First-principles data

compound	symmetry	system	functional	remark	net magnetization [μB per atom]
BaMnP₂S₈	P-3	(11-20) facet, 8.7-Å-thick slab	r²SCAN	doubtful	0.3
V₃S₄ (vanadium sulfide)	C2/m	(010) facet, 7.9-Å-thick slab	LDA	not the ground state	0.5